| Formula | Space group | Method | Result |
|---|---|---|---|
| HfRhAu2 | P4/mmm | HSE06 | elastic modulus C$_{13}$ 168.7 GPa; elastic modulus C$_{33}$ 228.2 GPa; elastic modulus C$_{44}$ 75.60 GPa; Hill-averaged Poisson ratio 0.377; longitudinal sound speed in the polycrystalline material 3.938 km s⁻¹; v$_t$ (polycrystal) 1.749 km s⁻¹ |
| Mg7Se6Te | R3m | PBEsol | elastic modulus C$_{13}$ 31.15 GPa; elastic modulus C$_{33}$ 74.16 GPa; elastic modulus C$_{44}$ 12.08 GPa; Hill-averaged Poisson ratio 0.357; longitudinal sound speed in the polycrystalline material 4.372 km s⁻¹; v$_t$ (polycrystal) 2.062 km s⁻¹ |
| NbIn$_2$ | P4/mmm, no. 123 | HSEsol | elastic modulus C$_{13}$ 54.59 GPa; elastic modulus C$_{33}$ 262.4 GPa; elastic modulus C$_{44}$ 38.96 GPa; Hill-averaged Poisson ratio 0.361; longitudinal sound speed in the polycrystalline material 4.285 km s⁻¹; v$_t$ (polycrystal) 1.998 km s⁻¹ |
| Ga$_3$B$_2$P$_5$ | R3m, no. 160 | PBEsol | elastic modulus C$_{13}$ 50.03 GPa; elastic modulus C$_{33}$ 255.5 GPa; elastic modulus C$_{44}$ 60.85 GPa; Hill-averaged Poisson ratio 0.229; empirical-model Hv 10.47 GPa; longitudinal sound speed in the polycrystalline material 7.139 km s⁻¹ |
| AgZn$_2$BO$_4$ | I$\bar{4}$2m, no. 121 | PBEsol | elastic modulus C$_{13}$ 141.0 GPa; elastic modulus C$_{33}$ 164.4 GPa; elastic modulus C$_{44}$ 52.95 GPa; Hill-averaged Poisson ratio 0.376; longitudinal sound speed in the polycrystalline material 5.954 km s⁻¹; v$_t$ (polycrystal) 2.658 km s⁻¹ |
| TlCu3S2 | P-3m1 | PBEsol | elastic modulus C$_{13}$ 19.91 GPa; elastic modulus C$_{33}$ 17.89 GPa; elastic modulus C$_{44}$ 20.13 GPa; Hill-averaged Poisson ratio 0.279; longitudinal sound speed in the polycrystalline material 2.574 km s⁻¹; v$_t$ (polycrystal) 1.425 km s⁻¹ |
| Be$_2$CuGaS$_4$ | I$\bar{4}$2m, no. 121 | PBEsol | elastic modulus C$_{13}$ 72.28 GPa; elastic modulus C$_{33}$ 140.9 GPa; elastic modulus C$_{44}$ 65.95 GPa; Hill-averaged Poisson ratio 0.274; longitudinal sound speed in the polycrystalline material 6.657 km s⁻¹; v$_t$ (polycrystal) 3.712 km s⁻¹ |
| VWP$_2$ | P$\bar{3}$m1, no. 164 | PBEsol | elastic modulus C$_{13}$ 167.2 GPa; elastic modulus C$_{33}$ 468.2 GPa; elastic modulus C$_{44}$ 250.0 GPa; orientationally averaged unscreened plasma frequency 4.253 eV; in-plane Drude plasma frequency 3.917 eV; unscreened plasma frequency along c 4.857 eV |